Computed values

1. Ge(100)-2×1 with the dangling bond of every dimer atom saturated by one H, etch step (*Ge)2Ge(OH)2 + H2O(g) → (*Ge)Ge(OH)3 + *GeH (H2O breaking the Ge-Ge back bond; once the site has reacted with 1 H2O), 1.28 nm² cell: r2SCAN+rVV10 (remark: its k-points omit Γ, so the gap may be too wide) highest occupied level of the slab relative to the vacuum level before reaction -4.94 eV, slab LUMO energy vs. vacuum before the reaction step -3.51 eV
2. α-cristobalite SiO2(101) with 4.9 single silanols per nm², reaction Zn-O-H* + AlMe3 → Zn-O-AlMe2* + CH4 (next cycle's ligand exchange; following O-H* + ZnMe2 → O-ZnMe* + CH4 and then O-ZnMe* + H2O → O-Zn(OH)* + CH4; the grafted Zn is bonded to one O and one OH of the surface), 1.63 nm² cell: r2SCAN+rVV10 E_HOMO − E_vac of the slab after the reaction step with any gaseous product removed -6.46 eV, lowest unoccupied eigenvalue of the final-state slab (E_vac = 0, any gas-phase product removed) -1.90 eV, shift in the cell's dipole toward the vacuum after the step and purge of any gaseous product, referenced to the pre-step surface -0.02 e Å
3. bixbyite-type Y2O3(111), hydroxylated, with a bridging OH density of 3.1 nm⁻², reaction OH* + MeOH → OMe* + H2O (surface group's replacement), 1.94 nm² cell: r2SCAN+rVV10 highest occupied level of the slab relative to the vacuum level before the reaction -5.14 eV, energy of the slab's lowest unoccupied state relative to the vacuum level before reaction -1.28 eV, outward dipole change Δμ per cell (TS − initial surface) 0.05 e Å
4. otherwise adsorbate-free GaP(110), reaction Al(CH3)2* → AlCH3* + CH3* (decomposition of an adsorbed fragment; the group's CH3 moves to a surface Ga atom that is bonded to its site, and its Al atom bonds to a surface P atom that is two bonds from its site) at two bonded surface atoms (Ga-CH3 and P-Al(CH3)2), 1.25 nm² cell: r2SCAN+rVV10 (remark: its k-points omit Γ, so the gap may be too wide; the initial surface has a lower form; the surface rearranged as it relaxed) highest occupied level of the slab relative to the vacuum level before the reaction -5.31 eV, energy of the slab's lowest unoccupied state relative to the vacuum level before reaction -3.39 eV
5. β-Si3N4(0001) with 6.0 NH2 and 6.0 NH per nm², reaction N-SiHCl2* + N → N-SiCl2* + NH (hydrogen abstraction by a radical; following N-H* + SiHCl3 → N-SiHCl2* + HCl; the grafted Si is bonded to one NH of the surface), 1.50 nm² cell: r2SCAN+rVV10 highest occupied level of the slab relative to the vacuum level before the reaction -4.84 eV, energy of the slab's lowest unoccupied state relative to the vacuum level before reaction -0.80 eV, outward dipole change Δμ per cell (TS − initial surface) -0.10 e Å
6. dimerized Si0.5Ge0.5(100)-(2×1) with all dimer atoms singly capped by fluorine, etch step (*Ge)(*Si)(*SiF)GeF + H(g) → (*Ge)(*SiF)GeHF + *Si• (H• breaking the Ge-Si back bond, from the Ge side), at a site with one Ge that starts bonded to F at 1.75, Si at 2.40, Si at 2.47 and Ge at 2.44 Å, whose 2.40 Å bond breaks, 1.22 nm² cell: r2SCAN+rVV10 (remark: its k-points omit Γ, so the gap may be too wide; one random arrangement of the alloy) highest occupied level of the slab relative to the vacuum level before reaction -7.05 eV, slab LUMO energy vs. vacuum before the reaction step -5.64 eV
7. Si(111), with one H on each top Si atom, etch step (*Si)SiI3 + I2(g) → *SiI + SiI4(g) (I2 breaking the last Si-Si back bond; once the site has reacted with 2 HI), 1.15 nm² cell: r2SCAN+rVV10 (remark: its k-points omit Γ, so the gap may be too wide) highest occupied level of the slab relative to the vacuum level before reaction -5.39 eV, slab LUMO energy vs. vacuum before the reaction step -4.00 eV
8. clean GaN(10-10), etch step PF3(g) → F (on 1 Ga) + PF2 (on 1 Ga and 1 N), with the surface's Ga-N formed, and Ga-N parted (PF3 breaking its P-F bond), 0.99 nm² cell: r2SCAN+rVV10 highest occupied level of the slab relative to the vacuum level before reaction -5.88 eV, slab LUMO energy vs. vacuum before the reaction step -3.96 eV, change in outward dipole moment per cell from the initial surface to the adsorbed products -0.27 e Å